Simulation summary

According to transition-state theory on optB88-vdW//r2SCAN+rVV10, the reaction OH* + Hthd → thd* + H2O (Hthd = 2,2,6,6-tetramethyl-3,5-heptanedione (enol)) on a-SiO2 (4.1 OH/nm²) (A = 1.45 nm², P = 10 Pa) (remark: not checked against measurements; one patch of a glass that a learned potential made; the slab has a lower form) has an Ea for desorption of the gaseous product (Arrhenius, 250 °C) of 0.30 eV and a decadic logarithm of the rate constant for release of the gaseous product from the surface in s⁻¹ at 250 °C of 12.7.